{"compound": "Ba₂PtZn₂", "space_group": "#12", "method": "DFT (r2SCAN)", "spectral width of the hyperbolic regime [eV]": 0.00, "mean interband ε″ (800–2500 nm)": 34}
{"compound": "MgZnGa", "space_group": "P-6m2", "method": "DFT (r2SCAN)", "spectral width of the hyperbolic regime [eV]": 0.25, "mean interband ε″ (800–2500 nm)": 11}
{"compound": "Mg2Zn3Ga2", "space_group": "C2/m", "method": "DFT (r2SCAN)", "spectral width of the hyperbolic regime [eV]": 0.00, "mean interband ε″ (800–2500 nm)": 47}
{"compound": "Ba₃Mg₃Al₈", "space_group": "#71", "method": "DFT (r2SCAN)", "spectral width of the hyperbolic regime [eV]": 0.00, "mean interband ε″ (800–2500 nm)": 32}
{"compound": "La2Ni4AgGe3", "space_group": "P-4m2", "method": "DFT (r2SCAN)", "spectral width of the hyperbolic regime [eV]": 0.00, "mean interband ε″ (800–2500 nm)": 28}
{"compound": "ZnAl", "space_group": "#129", "method": "DFT (r2SCAN)", "spectral width of the hyperbolic regime [eV]": 0.00, "mean interband ε″ (800–2500 nm)": 72}
{"compound": "Ca2RhIr3As4", "space_group": "P-4m2", "method": "DFT (r2SCAN)", "spectral width of the hyperbolic regime [eV]": 0.02, "mean interband ε″ (800–2500 nm)": 35}
{"compound": "Zr₂NiSi", "space_group": "#11", "method": "DFT (r2SCAN)", "spectral width of the hyperbolic regime [eV]": 0.00, "mean interband ε″ (800–2500 nm)": 35}
{"compound": "La3Ag3Ga2", "space_group": "Cmcm", "method": "DFT (r2SCAN)", "spectral width of the hyperbolic regime [eV]": 0.00, "mean interband ε″ (800–2500 nm)": 42}
{"compound": "LaAuSi₂", "space_group": "#63", "method": "DFT (r2SCAN)", "spectral width of the hyperbolic regime [eV]": 0.00, "mean interband ε″ (800–2500 nm)": 39}
{"compound": "Ca₂Ir₂GaGe₃", "space_group": "#8", "method": "DFT (r2SCAN)", "spectral width of the hyperbolic regime [eV]": 0.00, "mean interband ε″ (800–2500 nm)": 28}
{"compound": "Y₃Cu₃Ga", "space_group": "#12", "method": "DFT (r2SCAN)", "spectral width of the hyperbolic regime [eV]": 0.00, "mean interband ε″ (800–2500 nm)": 44}